Relaxed structures from a DFT study of the reaction O-H* + WF6 → O-WF5* + HF (first ligand exchange) on hydroxylated monoclinic ZrO2(-111), with 2.3 terminal OH, 2.3 bridging OH and 2.3 H2O per nm²

They can include metastable forms, forms that only their symmetry keeps from distorting, and reference structures, such as a clean host or a free molecule. Many lattices were held, and may come from another functional. Learned potentials proposed many of the starting structures, and made any amorphous part.

A slab (5 F, 23 H, 84 O, 1 W and 36 Zr atoms), relaxed in r2SCAN+rVV10 with the first 54 atoms held:
149
Lattice="11.9703 0 0 -4.9808 11.1149 0 0 0 27.5" pbc="T T F"
H 5.86 0.413 6.001
H 0.212 4.119 6
H 6.529 7.819 6
H 2.756 1.686 6.136
H 9.077 5.382 6.142
H 3.428 9.094 6.138
O 3.111 2.58 6.241
H 2.304 3.185 6.204
O -2.541 6.278 6.242
H 8.622 6.88 6.203
O 3.781 9.988 6.242
H 2.974 10.592 6.203
O 6.649 0.411 6.551
O 0.999 4.117 6.552
O 7.317 7.815 6.551
H 7.423 2.475 6.791
H 1.771 6.178 6.792
H -3.879 9.885 6.791
O 7.936 3.178 7.227
O 2.284 6.882 7.227
O -3.366 10.587 7.227
O 10.723 0.509 7.805
O 5.073 4.215 7.805
O -0.578 7.92 7.805
O 4.259 0.51 7.94
O -1.391 4.214 7.941
O 4.928 7.92 7.941
Zr 9.599 2.321 8.351
Zr 3.822 2.596 8.441
Zr 3.948 6.026 8.35
Zr -1.828 6.301 8.441
Zr -1.702 9.731 8.35
Zr 4.492 10.006 8.441
O 8.315 0.715 8.514
O 2.665 4.42 8.515
O -2.986 8.125 8.513
Zr 6.312 0.16 8.612
O 1.773 2 8.566
Zr 0.662 3.864 8.612
O 8.094 5.704 8.568
Zr 6.982 7.569 8.612
O 2.442 9.41 8.565
Zr 0.514 0.441 8.912
Zr 6.834 4.146 8.912
Zr 1.183 7.85 8.912
O 5.869 2.146 9.228
O 0.219 5.851 9.228
O 6.539 9.556 9.228
O -0.573 2.288 9.497
O 5.747 5.994 9.497
O 0.096 9.698 9.497
O 8.567 3.174 9.825
O 2.917 6.88 9.825
O -2.733 10.584 9.825
O 3.775 2.899 10.502
O -1.87 6.622 10.487
O 4.447 10.312 10.481
O 6.676 0.197 10.872
O 1.038 3.921 10.883
O 7.337 7.608 10.883
O 0.228 0.352 11.047
O 6.538 4.046 11.05
O 0.89 7.73 11.059
Zr 5.525 2.04 11.393
Zr -0.139 5.748 11.391
Zr 6.19 9.458 11.394
O 4.248 0.455 11.63
O -1.415 4.162 11.574
Zr -0.256 2.364 11.654
Zr 6.053 6.059 11.699
O 4.918 7.865 11.657
Zr 0.415 9.747 11.661
Zr 8.585 3.58 11.839
O 4.077 5.436 11.837
Zr -2.708 10.979 11.841
O 9.75 1.75 11.883
Zr 2.948 7.257 11.862
O -1.553 9.137 11.874
Zr 8.472 0.155 12.056
Zr 2.836 3.848 12.097
Zr -2.844 7.56 12.069
O 8.082 5.585 12.445
O 2.473 9.259 12.439
O 1.79 1.881 12.462
O 7.312 2.016 12.599
O -3.988 9.421 12.588
O 1.651 5.69 12.661
O 4.588 2.982 12.999
O -1.151 6.592 12.989
O 5.222 10.394 12.957
O -0.194 2.889 13.666
O 0.451 10.171 13.667
O 6.018 6.365 13.759
O 8.904 3.647 13.985
O 3.337 7.272 14.034
O -2.382 11.022 13.979
O 8.116 0.072 14.183
O -3.195 7.482 14.228
O 2.568 3.821 14.286
Zr 1.49 1.783 14.591
Zr 7.808 5.473 14.594
O 0.827 7.624 14.594
Zr 2.176 9.152 14.568
O 0.201 0.254 14.753
Zr 7.69 2.027 14.834
Zr 1.947 5.773 14.828
Zr -3.607 9.489 14.843
O 5.677 1.428 14.919
O 6.583 3.858 15.05
Zr -1.156 7.045 15.002
O 6.375 8.931 14.961
Zr 5.183 10.809 14.987
Zr 4.578 3.177 15.059
Zr -1.273 3.61 15.176
O 0.065 5.254 15.188
Zr -0.614 10.957 15.152
Zr 5.111 7.451 15.29
O 9.732 1.743 15.484
O -1.567 9.069 15.487
O 3.261 1.652 15.645
O 3.954 9.23 15.604
O -2.369 5.399 15.682
O 4.101 5.32 15.919
O 0.391 2.701 16.232
O 6.86 6.504 16.199
O 1.045 10.052 16.256
F 2.418 7.084 16.475
H 1.588 10.751 16.685
O 7.395 1.427 16.842
H 0.939 3.288 16.779
O -3.739 10.012 16.844
F 2.005 4.836 17.013
H 6.699 6.068 17.05
H 6.036 2.213 17.23
O -0.358 7.374 17.198
H 0.076 8.246 17.163
H 6.774 10.419 17.215
O 5.771 10.616 17.189
O 5.179 2.74 17.256
H 8.178 1.433 17.404
O 4.63 7.352 17.534
H -3.155 9.61 17.493
H 0.314 6.775 17.558
H 5.339 9.838 17.568
W 3.696 5.86 17.697
H 5.359 3.498 17.838
F 5.493 5.179 18.119
F 2.46 6.702 18.837
F 3.493 4.527 19.005
